DFT results

According to optB88-vdW, the (100) surface plane of CrB-type niobium monoboride (t_film = 4.9 Å) has a work function of 4.20 eV. As measured, NbB (Cmcm) has a work function of 3.58 eV (extrapolated to 0 K from linear high-temperature dependence). At the HSE06 level, lanthanum at the calcium position (La_Ca) in CaC₆ (R3̄m) (1 in every 8 substituted) (remark: doubtful) shows a substitution energy of -0.58 eV. According to PBEsol, the (100) surface plane of gold (C2/m) (t_film = 8.9 Å) has a mean NN distance of 2.804 Å, a separation of the film's two opposite outermost atomic planes of 7.146 Å and a separation of the closest pair of atoms of 2.794 Å. At the r2SCAN level, a (001) film of Ca4LaSe5 (about 15 Å thick ({100} on the underlying cubic axes), with Mg for the outermost Ca) shows a work function of 3.56 eV.